Ca2ZrPd9 in P4/mmm, tetragonal, neutral palladium-site vacancy (site 3 of 4), 24-atom cell by PBEsol -> electronic DOS in a window of about ±0.4 eV centered on the Fermi energy 0.617 states/eV per atom
HfCrSi in Pnma, orthorhombic, vanadium-for-hafnium substitution, 1 in 8 by HSE06 -> substitution energy 1.2 eV
211 MAX phase Ta2AlC by optB86b-vdW -> electronic DOS in a window of about ±0.4 eV centered on the Fermi energy 0.313 states/eV per atom
Sc7As2Te2 in Imm2, orthorhombic, neutral tellurium-site vacancy (8-fold site), 33-atom cell, from the pure elements by r2SCAN+SOC (remark: doubtful: it includes the strain energy of another functional's geometry) -> formation enthalpy 4.0 eV
Y4ScAu5(110) surface in P4/mmm, tetragonal, 4.9 Å film by HISS -> E_vac − E_F 3.5 eV
Ta5Mo(10-10) surface in P-3m1, trigonal, 12.0 Å film by HSE06 (remark: doubtful: it includes the strain energy of another functional's geometry) -> surface energy γ 3.2 J/m²
TaTi7N4 in Immm, orthorhombic, close pair by HSE06 -> electronic DOS in a window of about ±0.4 eV centered on the Fermi energy 0.350 states/eV per atom
MoFeCo3 in P1, triclinic by PBEsol+DMFT -> long-time d-shell moment in the paramagnet (maximum over sites) 1.761 μB, maximum equal-time d-shell moment 2.369 μB
ScBi2AlO6 in P2_1/c, monoclinic, cadmium-for-bismuth substitution, 1 in 8 by HSE06 -> calculated max. energy gap near E_F 3.937 eV, calculated energy of the lowest unoccupied state relative to the highest occupied state 0.000 eV
chalcopyrite CuBSe2 in I-42d, Pd substituting for Cu, 10% Pd by HSE06 -> calculated energy of the lowest unoccupied state relative to the highest occupied state 1.027 eV, cell spin magnetic moment 1 μB, maximum local spin moment 0.528 μB
Fe4CoAl, (110) slab, about 8 Å thick, with Sn for the outermost Al by r²SCAN -> E_vac − E_F 4.6 eV
TaIrSi in Pnma, orthorhombic, bismuth-for-iridium substitution, 1 in 8 by HSEsol -> electronic DOS in a window of about ±0.4 eV centered on the Fermi energy 0.280 states/eV per atom
Ba2Au2SnAs(11-20) surface in P-6m2, hexagonal, 4.6 Å film by PBEsol -> E_vac − E_F 3.5 eV
FrZnAs in P-6m2, In substituting for Zn, 1 in 12 by PET-MAD-S 1.6 (machine-learned potential) -> substitution energy 0.2 eV
Au2AgAlTe4 in I-42m, tetragonal, bismuth-for-gold substitution, 1 in 8 by SevenNet-l3i5 (machine-learned potential) -> substitution energy -0.6 eV
Ca2RhN2 in I4/mmm, tetragonal by PBEsol -> electronic DOS in a window of about ±0.2 eV centered on the Fermi energy 0.687 states/eV per atom, Hill-averaged shear modulus G_H 49.87 GPa, isotropic Young's modulus in the Voigt–Reuss–Hill (VRH) scheme 126.9 GPa, C11 122.5 GPa, C12 66.60 GPa, C13 61.55 GPa